Calculated properties

Task: estimate the MACE-MPA-0 (machine-learned potential) result for ordered Cs₀.₅Rb₀.₅Ag₃Te₂ (#12).
Answer: arithmetic mean of the Voigt and Reuss shear moduli 6.36 GPa, modulus of elasticity (Hill average) 16.20 GPa, Hill-averaged Poisson ratio 0.275, polycrystalline longitudinal elastic wave velocity vl 2.054 km/s, shear sound speed (polycrystalline) 1.145 km/s and Debye characteristic temperature from elastic data 111.7 K

Task: estimate the GGA-PBEsol result for CsRbLiCdF₆ (#216).
Answer: arithmetic mean of the Voigt and Reuss shear moduli 16.85 GPa, modulus of elasticity (Hill average) 44.52 GPa, highest Gamma-point phonon wavenumber of the calculated cell 363.5 cm^-1, Hill-averaged Poisson ratio 0.321, polycrystalline longitudinal elastic wave velocity vl 3.631 km/s and shear sound speed (polycrystalline) 1.866 km/s

Task: estimate the MACE-MPA-0 (machine-learned potential) result for Mg2ZrO4 (C2/m).
Answer: arithmetic mean of the Voigt and Reuss shear moduli 60.06 GPa, modulus of elasticity (Hill average) 156.4 GPa, Hill-averaged Poisson ratio 0.302, polycrystalline longitudinal elastic wave velocity vl 7.676 km/s, shear sound speed (polycrystalline) 4.090 km/s and Debye characteristic temperature from elastic data 571.8 K

Q: What does SevenNet-l3i5 (machine-learned potential) give for Nb₂CoNi₃ (#194)?
A: The arithmetic mean of the Voigt and Reuss shear moduli is 68.06 GPa, the modulus of elasticity (Hill average) is 186.3 GPa, the elastic tensor component C11 is 341.3 GPa, the elastic tensor component C12 is 192.6 GPa, the elastic tensor component C13 is 176.7 GPa and the elastic tensor component C33 is 349.3 GPa.

Q: What does MACE-MPA-0 (machine-learned potential) give for CoTiRhSe₄ (#8)?
A: The arithmetic mean of the Voigt and Reuss shear moduli is 32.96 GPa, the modulus of elasticity (Hill average) is 86.74 GPa, the Hill-averaged Poisson ratio is 0.316, the polycrystalline longitudinal elastic wave velocity vl is 4.229 km/s, the shear sound speed (polycrystalline) is 2.194 km/s and the Debye characteristic temperature from elastic data is 277.9 K.

Q: What does SevenNet-0 (machine-learned potential) give for ScFeGe (#139) (remark: doubtful: it relaxed to a cell whose proportions differ from the given one's by over 8%)?
A: The arithmetic mean of the Voigt and Reuss shear moduli is 31.47 GPa, the modulus of elasticity (Hill average) is 84.96 GPa, the elastic tensor component C11 is 123.7 GPa, the elastic tensor component C12 is 90.43 GPa, the elastic tensor component C13 is 61.77 GPa and the elastic tensor component C33 is 174.5 GPa.

Q: What does MACE-MPA-0 (machine-learned potential) give for BaCaSb (#129)?
A: The arithmetic mean of the Voigt and Reuss shear moduli is 15.67 GPa, the modulus of elasticity (Hill average) is 38.87 GPa, the elastic tensor component C11 is 45.88 GPa, the elastic tensor component C12 is 16.70 GPa, the elastic tensor component C13 is 13.03 GPa and the elastic tensor component C33 is 47.52 GPa.

Task: estimate the PET-OMat-S (machine-learned potential) result for powellite (calcium molybdate).
Answer: arithmetic mean of the Voigt and Reuss shear moduli 31.93 GPa, modulus of elasticity (Hill average) 83.57 GPa, elastic tensor component C11 125.7 GPa, elastic tensor component C12 55.84 GPa, elastic tensor component C13 46.07 GPa and elastic tensor component C33 110.8 GPa
In experiments on it, the shear modulus is 40 GPa (tetragonal, single crystal, 298 K, Hill average of single-crystal constants, adiabatic, ultrasonic pulse), the Young's modulus is 103 GPa, the C11 is 144.7 GPa (tetragonal, single crystal, 298 K), the C12 is 64.8 GPa (single crystal, 293 K), the C13 is 47 GPa (powellite, single crystal, 298 K) and the C33 is 126.5 GPa (single crystal).

Q: What does MACE-MPA-0 (machine-learned potential) give for HfTaSi (P4/mbm)?
A: The arithmetic mean of the Voigt and Reuss shear moduli is 88.11 GPa, the modulus of elasticity (Hill average) is 226.6 GPa, the elastic tensor component C11 is 278.1 GPa, the elastic tensor component C12 is 121.5 GPa, the elastic tensor component C13 is 129.2 GPa and the elastic tensor component C33 is 269.6 GPa.

Q: What does MACE-MPA-0 (machine-learned potential) give for Hf₅Te₈ (#12)?
A: The arithmetic mean of the Voigt and Reuss shear moduli is 28.29 GPa, the modulus of elasticity (Hill average) is 70.93 GPa, the Hill-averaged Poisson ratio is 0.254, the polycrystalline longitudinal elastic wave velocity vl is 3.189 km/s, the shear sound speed (polycrystalline) is 1.833 km/s and the Debye characteristic temperature from elastic data is 197.2 K.

Q: What does MACE-MPA-0 (machine-learned potential) give for Ba₃SrAu₂O (#71)?
A: The arithmetic mean of the Voigt and Reuss shear moduli is 16.41 GPa, the modulus of elasticity (Hill average) is 42.08 GPa, the highest Gamma-point phonon wavenumber of the calculated cell is 215.5 cm^-1, the Hill-averaged Poisson ratio is 0.282, the polycrystalline longitudinal elastic wave velocity vl is 2.889 km/s and the shear sound speed (polycrystalline) is 1.592 km/s.

Task: estimate the MACE-MPA-0 (machine-learned potential) result for Sc₂HfB₆ (#191).
Answer: arithmetic mean of the Voigt and Reuss shear moduli 193.0 GPa, modulus of elasticity (Hill average) 449.5 GPa, elastic tensor component C11 496.5 GPa, elastic tensor component C12 67.45 GPa, elastic tensor component C13 112.6 GPa and elastic tensor component C33 431.7 GPa

Q: What does PET-OMAD-S (machine-learned potential) give for ordered Sr₀.₂₅Ca₁.₇₅NH (#160)?
A: The arithmetic mean of the Voigt and Reuss shear moduli is 42.66 GPa, the modulus of elasticity (Hill average) is 101.6 GPa, the highest Gamma-point phonon wavenumber of the calculated cell is 835.3 cm^-1, the mixing enthalpy with respect to Fd-3m Sr₂NH and Fd-3m Ca₂NH is 7.670 meV/atom, the Hill-averaged Poisson ratio is 0.190 and the polycrystalline longitudinal elastic wave velocity vl is 6.324 km/s.

Q: What does PET-OMAD-S (machine-learned potential) give for LaYCu2Hf4N8 (Amm2)?
A: The arithmetic mean of the Voigt and Reuss shear moduli is 112.0 GPa, the modulus of elasticity (Hill average) is 282.3 GPa, the highest Gamma-point phonon wavenumber of the calculated cell is 713.7 cm^-1, the mixing enthalpy with respect to Cmcm LaCuHf₂N₄ and Cmcm YCuHf₂N₄ is 2.755 meV/atom, the Hill-averaged Poisson ratio is 0.260 and the polycrystalline longitudinal elastic wave velocity vl is 5.836 km/s.

Task: estimate the MACE-MPA-0 (machine-learned potential) result for Sr₄Cu₃AgZn₂ (#8).
Answer: arithmetic mean of the Voigt and Reuss shear moduli 16.14 GPa, modulus of elasticity (Hill average) 41.11 GPa, highest Gamma-point phonon wavenumber of the calculated cell 194.0 cm^-1, mixing enthalpy with respect to Immm Sr₂Cu₂Zn and Immm Sr₂Ag₂Zn 0.081 meV/atom, Hill-averaged Poisson ratio 0.273 and polycrystalline longitudinal elastic wave velocity vl 3.217 km/s

Q: What does PET-OMat-S (machine-learned potential) give for stannite Cu2HgGeTe4 (I-42m)?
A: The arithmetic mean of the Voigt and Reuss shear moduli is 18.43 GPa, the modulus of elasticity (Hill average) is 48.73 GPa, the elastic tensor component C11 is 61.70 GPa, the elastic tensor component C12 is 39.07 GPa, the elastic tensor component C13 is 37.89 GPa and the elastic tensor component C33 is 58.10 GPa.

Q: What does PET-OMat-S (machine-learned potential) give for BaMgAsH (#129)?
A: The arithmetic mean of the Voigt and Reuss shear moduli is 24.30 GPa, the modulus of elasticity (Hill average) is 59.69 GPa, the elastic tensor component C11 is 85.61 GPa, the elastic tensor component C12 is 15.25 GPa, the elastic tensor component C13 is 24.38 GPa and the elastic tensor component C33 is 42.83 GPa.

Q: What does PET-OMat-S (machine-learned potential) give for Pd3Au2Mg (Cmmm)?
A: The arithmetic mean of the Voigt and Reuss shear moduli is 30.60 GPa, the modulus of elasticity (Hill average) is 85.03 GPa, the highest Gamma-point phonon wavenumber of the calculated cell is 268.4 cm^-1, the Hill-averaged Poisson ratio is 0.389, the polycrystalline longitudinal elastic wave velocity vl is 3.680 km/s and the shear sound speed (polycrystalline) is 1.567 km/s.

Q: What does PET-OMat-S (machine-learned potential) give for Mg₆Sn₅Bi (#71)?
A: The arithmetic mean of the Voigt and Reuss shear moduli is 7.39 GPa, the modulus of elasticity (Hill average) is 20.98 GPa, the Hill-averaged Poisson ratio is 0.420, the polycrystalline longitudinal elastic wave velocity vl is 3.169 km/s, the shear sound speed (polycrystalline) is 1.177 km/s and the Debye characteristic temperature from elastic data is 136.8 K.

Task: estimate the r²SCAN result for Al₃B₃As₄Sb₂ (#156).
Answer: arithmetic mean of the Voigt and Reuss shear moduli 54.85 GPa, modulus of elasticity (Hill average) 135.0 GPa, elastic tensor component C11 151.6 GPa, elastic tensor component C12 43.93 GPa and elastic tensor component C13 39.35 GPa

Q: What does PET-MAD-S 1.6 (machine-learned potential) give for Rh₇Pt₅ (#12)?
A: The arithmetic mean of the Voigt and Reuss shear moduli is 111.9 GPa, the modulus of elasticity (Hill average) is 291.3 GPa and the Hill-averaged Poisson ratio is 0.301.

Q: What does SevenNet-0 (machine-learned potential) give for TaCo₂Ni (#119)?
A: The arithmetic mean of the Voigt and Reuss shear moduli is 49.14 GPa, the modulus of elasticity (Hill average) is 136.8 GPa, the elastic tensor component C11 is 256.0 GPa, the elastic tensor component C12 is 214.8 GPa, the elastic tensor component C13 is 176.0 GPa and the elastic tensor component C33 is 265.1 GPa.

Q: What does HSE give for Mn₅BeTe₆ (#8) (remark: not the ground state)?
A: The arithmetic mean of the Voigt and Reuss shear moduli is 15.39 GPa, the modulus of elasticity (Hill average) is 41.23 GPa, the largest atomic spin magnetic moment is 4.699 μ_B, the mixing enthalpy with respect to F-43m BeTe and F-43m MnTe is 20.06 meV/atom, the Hill-averaged Poisson ratio is 0.340 and the polycrystalline longitudinal elastic wave velocity vl is 3.676 km/s.

Task: estimate the r²SCAN result for thallium antimony telluride (#12).
Answer: arithmetic mean of the Voigt and Reuss shear moduli 20.03 GPa, modulus of elasticity (Hill average) 49.90 GPa, Hill-averaged Poisson ratio 0.245, polycrystalline longitudinal elastic wave velocity vl 2.901 km/s, shear sound speed (polycrystalline) 1.685 km/s and Debye characteristic temperature from elastic data 171.5 K

Q: What does GGA-PBEsol give for Cd₃Zn₃S₄Se₂ (#8)?
A: The arithmetic mean of the Voigt and Reuss shear moduli is 23.07 GPa, the modulus of elasticity (Hill average) is 61.80 GPa, the Hill-averaged Poisson ratio is 0.340, the polycrystalline longitudinal elastic wave velocity vl is 4.369 km/s, the shear sound speed (polycrystalline) is 2.154 km/s and the Debye characteristic temperature from elastic data is 253.9 K.

Q: What does PET-OMAD-S (machine-learned potential) give for Ti₈Si₂CN₃ (#8)?
A: The arithmetic mean of the Voigt and Reuss shear moduli is 108.3 GPa, the modulus of elasticity (Hill average) is 272.3 GPa, the highest Gamma-point phonon wavenumber of the calculated cell is 634.8 cm^-1, the mixing enthalpy with respect to Cmcm Ti₄SiN₂ and Cmcm Ti₄SiC₂ is -6.563 meV/atom, the Hill-averaged Poisson ratio is 0.257 and the polycrystalline longitudinal elastic wave velocity vl is 8.223 km/s.

Q: What does GGA-PBEsol give for RbCdSbBr5Cl (P1)?
A: The arithmetic mean of the Voigt and Reuss shear moduli is 4.45 GPa, the modulus of elasticity (Hill average) is 11.85 GPa, the highest Gamma-point phonon wavenumber of the calculated cell is 212.6 cm^-1, the mixing enthalpy with respect to P312 RbCdSbCl₆ and P312 RbCdSbBr₆ is -0.423 meV/atom, the Hill-averaged Poisson ratio is 0.331 and the polycrystalline longitudinal elastic wave velocity vl is 2.143 km/s.

Task: estimate the PET-OMAD-S (machine-learned potential) result for BaAu2SnSb (I-4m2).
Answer: arithmetic mean of the Voigt and Reuss shear moduli 21.00 GPa, modulus of elasticity (Hill average) 57.06 GPa, elastic tensor component C11 86.13 GPa, elastic tensor component C12 53.76 GPa, elastic tensor component C13 58.80 GPa and elastic tensor component C33 90.29 GPa

Q: What does MACE-MPA-0 (machine-learned potential) give for PbGe₃O₈ (#3)?
A: The arithmetic mean of the Voigt and Reuss shear moduli is 83.71 GPa, the modulus of elasticity (Hill average) is 217.9 GPa, the highest Gamma-point phonon wavenumber of the calculated cell is 691.5 cm^-1, the mixing enthalpy with respect to Pbcn PbO₂ and Pbcn GeO₂ is 49.03 meV/atom, the Hill-averaged Poisson ratio is 0.302 and the polycrystalline longitudinal elastic wave velocity vl is 6.409 km/s.

Task: estimate the PET-OMat-S (machine-learned potential) result for Sc₃CuZn₃Si₂ (#189).
Answer: arithmetic mean of the Voigt and Reuss shear moduli 64.66 GPa, modulus of elasticity (Hill average) 157.7 GPa, elastic tensor component C11 163.5 GPa, elastic tensor component C12 39.25 GPa, elastic tensor component C13 71.15 GPa and elastic tensor component C33 156.8 GPa

Q: What does MACE-MPA-0 (machine-learned potential) give for Cd₆Zn₆S₉Te₂Se (#157)?
A: The arithmetic mean of the Voigt and Reuss shear moduli is 19.18 GPa, the modulus of elasticity (Hill average) is 51.17 GPa, the highest Gamma-point phonon wavenumber of the calculated cell is 297.1 cm^-1, the mixing enthalpy with respect to P3m1 Cd₂Zn₂S₃Se and P3m1 Cd₂Zn₂S₃Te is 0.859 meV/atom, the Hill-averaged Poisson ratio is 0.334 and the polycrystalline longitudinal elastic wave velocity vl is 4.060 km/s.

Q: What does MACE-MPA-0 (machine-learned potential) give for Hf4NbN4 (I4/m)?
A: The arithmetic mean of the Voigt and Reuss shear moduli is 114.5 GPa, the modulus of elasticity (Hill average) is 297.7 GPa, the elastic tensor component C11 is 380.6 GPa, the elastic tensor component C12 is 196.6 GPa, the elastic tensor component C13 is 149.1 GPa and the elastic tensor component C33 is 483.7 GPa.